Calculated properties

LDA on PBEsol geometries predicts that randomly placed interstitial H atoms in Al3Sc (space group Pm-3m) (2.9 per 100 lattice sites, begun on the site that a DFT search chose) (remark: the interstitials may not be on their most stable site) has a ΔE per interstitial, started instead from the MLIP-selected site of 0.07 eV. DFT (PBEsol) predicts that randomly placed interstitial O atoms in TiSi2 (space group Cmcm) (3.0 per 100 lattice sites) (remark: the interstitials may not be on their most stable site) has a change in total energy per interstitial on starting instead at the site a later density-functional search found of -0.19 eV.